Calculated properties

Compound; Symmetry; Functional; Heat of formation [eV per atom]
Co4InO7Sr; Cmc21; PBE+U; -1.70